Simulation summary

When WMoSTe3 (Cm) is calculated with PET-OMat-S+D3(BJ) (machine-learned potential), the cell volume per atom is 22.7 A^3/atom.

When HfVPt5NiSi8 (Pm) is calculated with DFT (r2SCAN), the cell volume per atom is 15.0 A^3/atom.

We ran DFT (r2SCAN) on In4BP5 (Cm) and found that its cell volume per atom is 22.4 A^3/atom.

We ran SevenNet-0+D3(BJ) (machine-learned potential) on GaAlN2 (P3m1) and found that its cell volume per atom is 10.9 A^3/atom.